When N on O's site next to a vacancy of In in bixbyite In2O3 in Ia-3 (charge +4, C1 symmetry, local vibrational mode: the 2nd highest of 6 found about its light atoms) is calculated with RPBE at r2SCAN's lattice (remark: its lab check passed, but had no case like this; further local modes may be missing), the harmonic wavenumber is 1261 cm-1.
When the band of the scissor of PH2 bonded to Ge (one mode per cell) at the reacting site after the step PH3(g) → PH2* + H* (at the two atoms of one dimer (bare Ge and bare Ge)) on clean, 2×1-reconstructed (001) face of silicon (in-plane cell area of 2.4 nm²) is calculated with rev-vdW-DF2 (remark: the product may have lower forms), the harmonic wavenumber is 1050 cm-1.
When Sr on Hf's site next to interstitial H in HfZrO4 in Pc (polar orthorhombic phase, Hf and Zr in alternate (001) planes, charge -3, C1 symmetry, local vibrational mode: the highest of 3) is calculated with RPBE at r2SCAN's lattice, the harmonic wavenumber is 1457 cm-1.
When the band of the Si-O stretch of O bonded to Hf and Si (the lower in wavenumber of 2 such; one mode per cell) at the reacting site after the step O-H* + O-Hf(NEtMe)3* → (O)2Hf(NEtMe)2* + HNEtMe (earlier: Hf(NEtMe)4 binds at O-H and loses NEtMe as HNEtMe) on amorphous SiO2 with a surface OH density of 4.1 nm⁻² (in-plane cell area of 1.5 nm²) is calculated with rev-vdW-DF2 (remark: such values missed their lab check in r2SCAN+rVV10; one small patch, and a learned potential made the glass; the product may have lower forms), the harmonic wavenumber is 937 cm-1.
We ran r2SCAN on the complex formed by the N interstitial and a Zr-on-Hf substitution in monoclinic hafnium dioxide in No. 14 (charge +2, C1 symmetry, local vibrational mode: the highest of 2) (remark: its lab check passed, but had no case like this) and found that its harmonic wavenumber is 1093 cm-1 and its harmonic wavenumber (¹⁵N in place of ¹⁴N at the defect's N) is 1070 cm-1.
We ran r2SCAN on the complex formed by the H interstitial and an O-on-N antisite in sinoite (disilicon dinitride oxide) (charge 0, C1 symmetry, local vibrational mode: the highest of 2, mainly a stretch of Si-H) and found that its harmonic wavenumber is 2362 cm-1, its harmonic wavenumber (D in place of the defect's H) is 1697 cm-1 and its harmonic wavenumber (³⁰Si in place of ²⁸Si at a Si 1.46 Å from the defect's H) is 2360 cm-1.
We ran r2SCAN on Cd on Ga's site next to interstitial H in zinc-blende GaP in F-43m (charge 0, C3v symmetry, local vibrational mode: the 4th highest of 4, mostly of atoms other than the defect's H, in a phonon gap) (remark: its lab check passed, but had no case like this) and found that its harmonic wavenumber is 280 cm-1.
We ran r2SCAN+rVV10 on the band of the Al-As stretch of AsH bonded to Al and C (mixed with the motion of the slab's own bonds; one mode per cell) at the reacting site after the step AsH2C(CH3)3(g) → AsHC(CH3)3* + H* (at two bonded surface atoms (bare Al and bare As)) on clean AlAs(110) (in-plane cell area of 1.4 nm²) (remark: the product may have lower forms) and found that its harmonic wavenumber is 366 cm-1 and its harmonic wavenumber with D in place of H is 365 cm-1.
When the band of the scissor of NH2 bonded to Mo (one mode per cell) at the reacting site after the step N-MoCl4* + NH3 → N-MoCl3(NH2)* + HCl (earlier: MoCl5 binds at N-H and loses Cl as HCl; one surface proton had also moved) on β-Si3N4(0001) functionalized with NH2 at 6.0/nm² and NH at 6.0/nm² (in-plane cell area of 1.5 nm²) is calculated with r2SCAN+rVV10 (remark: such values missed their lab check in r2SCAN+rVV10; the product may have lower forms), the harmonic wavenumber is 1514 cm-1 and the harmonic wavenumber with D in place of H is 1131 cm-1.
When gaseous TiClBr⁺ (doublet, cation of: bromochlorotitanium) is calculated with ωB97X-D3(BJ), the harmonic wavenumber (mode 1 of 3 in ascending order) is 73 cm-1, the harmonic wavenumber (mode 2 of 3 in ascending order) is 397 cm-1 and the harmonic wavenumber (mode 3 of 3 in ascending order) is 549 cm-1.
When Na on Zn's site next to interstitial H in wurtzite ZnO in P63mc (charge 0, Cs symmetry, local vibrational mode: the 4th highest of 4, mostly of atoms other than the defect's H, in a phonon gap) is calculated with r2SCAN (remark: its lab check passed, but had no case like this), the harmonic wavenumber is 332 cm-1, the harmonic wavenumber (D in place of the defect's H) is 326 cm-1 and the harmonic wavenumber (¹⁸O in place of ¹⁶O at an O 0.97 Å from the defect's H) is 320 cm-1.
When the complex formed by interstitial C and a Sc-on-Si substitution in 4H-carborundum in No. 186 (4H polytype, charge -2, Cs symmetry, local vibrational mode: the 2nd highest of 3, mainly a stretch of Si-C) is calculated with PBEsol at r2SCAN's lattice, the harmonic wavenumber is 1013 cm-1.